Calculated properties

Ca3AlN3(100) surface (P2_1/c, no. 14) / the study of adsorption in HSE06 (starting from r2SCAN+rVV10's structures) / O adsorption energy (HSE06): 0.35 eV / S adsorption energy (HSE06): -2.10 eV / oxygen adsorption energy minus sulfur adsorption energy with the HSE06 hybrid functional: 2.45 eV
SrLaInSeS3 (Pnma, no. 62) / r2SCAN+rVV10 / D_calc: 4.93 g/cc / energy relative to the most stable decomposition products: 17 meV per atom / atomisation energy per atom: 4.84 eV/atom
SrCaIr4 (P-3m1, no. 164) / r2SCAN meta-GGA / heat of formation: -0.4 eV/atom
uranyl selenate(100) surface (P-1, no. 2) / r2SCAN+D4 / specific surface energy: 0.1 J/m2